crystal, space group, functional, E_f [eV/atom]
Ra3MoO6, C2/m, DFT-r2SCAN, -2.66